{"formula": "GaAl2As2Sb", "sg": "No. 119", "xc": "PET-MAD-S 1.6 (machine-learned potential)", "energy of formation [eV per atom]": -0.41}
{"formula": "Y4PSbBi2", "sg": "P2/m", "xc": "optB88-vdW", "remark": "doubtful: it includes the strain energy of another functional's geometry", "energy of formation [eV per atom]": -1.19}